Calculated properties

| Compound | Space group | Functional | Transport spin polarization [%] |
|---|---|---|---|
| PaHCl2 | #194 | r²SCAN+rVV10 | 100 |
| uranium vanadium selenide UV2Se6 | #12 | r²SCAN+rVV10 | 100 |
| CeYTe6 | Amm2 | r²SCAN+rVV10 | -23 |
| potassium uranium titanium telluride K2U2TiTe6 | #12 | r²SCAN+rVV10 | 100 |
| radium cerium manganese oxide RaCeMn2O5 | #123 | r²SCAN+U | -27 |
| barium nickel osmium oxide Ba2NiOsO6 | #164 | r²SCAN+U | 62 |
| rubidium cobalt bromide Rb3Co2Br8 | #166 | r²SCAN+U+rVV10 | 100 |
| potassium neptunium sulfide KNp2S4 | #10 | r²SCAN+rVV10 | 100 |
| YPu2I6 | C2/m | r²SCAN+rVV10 | -38 |
| thallium plutonium vanadium sulfide Tl3Pu2VS6 | #12 | r²SCAN | 100 |
| Tl5U2Br12 | C2/m | r²SCAN+U | 100 |
| Ag7MnF12 | P-1 | r²SCAN+U | 99 |